Simulation summary

Crystal; Space group; Method; Result
Ti3O; #163; r²SCAN; "shear modulus of elasticity 52 GPa; Young's modulus 142 GPa"
Pt3Sn2OsTe6; #164; r2SCAN+rVV10; "shear modulus of elasticity 31 GPa; Young's modulus 79 GPa"
LaMgSi2; #141; r²SCAN; cell volume per atom 21.7 Å^3/atom
La2MgSnO6; P21/c; r2SCAN+rVV10; "shear modulus of elasticity 80 GPa; Young's modulus 204 GPa"